DFT results

According to a learned potential, amorphous S-Ge-Ga (32 at.% Ge and 14 at.% Ga, balance S) has a ρ_mass of 3.474 g/cm3, an atomic density (N) of 41.58 atoms/nm³ and an average coordination number of 2.997. At the r2SCAN with HSE06's shift level, amorphous HfLuON (35.2 at.% Hf, 3.9 at.% Lu, 30.5 at.% O and 30.5 at.% N) (remark: a learned potential made the glass) shows a computed optical band gap (Tauc) of 3.29 eV and a n at 633 nm of 2.469.